Simulation summary

| formula | symmetry | case | method | remark | result |
|---|---|---|---|---|---|
| Ga3AlSbPAs2 | Pm | - | PET-MAD-S 1.6+D3(BJ) (machine-learned potential) | - | volume 23 Å³/atom |
| Mo3SSe4Te | Cm | - | GFN1-xTB (tight binding) | doubtful: it relaxed to a cell whose proportions differ from the given one's by over 8% | volume 20 Å³/atom |
| YFe3GaBi intermetallic | P-6m2 | +3% axial strain in the [1-100] direction | SevenNet-0 (machine-learned potential) | - | volume 18 Å³/atom |
| InSc2BN4 | P3m1 | - | B3LYP | - | computed smallest direct gap 2.424 eV |